Computed values

r2SCAN run on cubic Al1 Fe2 Mo1(311) surface (Fm-3m, cubic) finished: electron work function = 4.1 eV
r2SCAN run on tetragonal thorium sesquiselenide (Th2Se3) (P-4m2, tetragonal) finished: mean atomic volume = 27 Å^3/atom